{"compound": "Pd3Au3Zn2Al4", "space_group": "Immm, #71", "system": "(100) surface", "method": "r2SCAN", "surface energy [J/m²]": 1.05}